First-principles data

Task: estimate the r²SCAN result for Ge5SSe3Te (R3m) (R3m order with 29% unlike pairs).
Answer: volume 23.9 Å³/atom

Task: estimate the GGA-PBEsol result for CaMgW4O10 (Amm2).
Answer: volume 12.3 Å³/atom

Task: estimate the SG4 result for AuAl8 (I4/mmm).
Answer: volume 16.1 Å³/atom

Task: estimate the Stillinger-Weber (force field) result for ordered Cd0.2Hg0.8Se (I-4) ((001)-plane biaxial strain: -3%).
Answer: volume 27.3 Å³/atom

Q: What does HSE give for Ti3NbSiC2 (Cmcm)?
A: The volume is 12.7 Å³/atom.

Q: What does r²SCAN+rVV10 give for Hf4ZrSe5Te5 (P3m1)?
A: The volume is 28.1 Å³/atom.

Q: What does GGA-PBEsol give for TiCr2VC2 (P63/mmc)?
A: The volume is 10.4 Å³/atom.

Q: What does MACE-MPA-0 (machine-learned potential) give for Ga3BP4 (I-42m) (at 12 GPa)?
A: The volume is 16.3 Å³/atom.